{"formula": "Cl:Si0.5Ge0.5(100)-(2×1) with both atoms of every dimer singly Cl-terminated", "case": "surface Si atom (bonded to Cl, Si and 3 Ge; 2.9 Å below the adsorbate-free surface's top heavy atom) beside intact adsorbed pyridine, surface coverage 0.82 nm⁻²", "xc": "r2SCAN+rVV10", "remark": "one random arrangement of the alloy; a bond of the surface opens", "bonded Si–Cl distance [Å]": 2.28, "internuclear distance of the silicon-silicon bond [Å]": 2.36, "minimum Si–Ge bond length [Å]": 2.40, "maximum Si–Ge bond length [Å]": 2.61}